Simulation summary

Q: What does r²SCAN give for the Pa-Co-Sn compound PaCo4Sn (space group R3m)?
A: The formation energy is -0.06 eV per atom.

Q: What does r²SCAN give for the Co-Rh-Ga compound CoRhGa2 (space group Fm-3m) (NM calculation)?
A: The formation energy is -0.40 eV per atom.

Task: estimate the r2SCAN+rVV10 result for the mercury beryllium telluride HgBe7Te8 (space group Pm).
Answer: formation energy -0.39 eV per atom

Task: estimate the r²SCAN result for the scandium titanium nitride ScTiN2 (space group I41/amd).
Answer: formation energy -2.04 eV per atom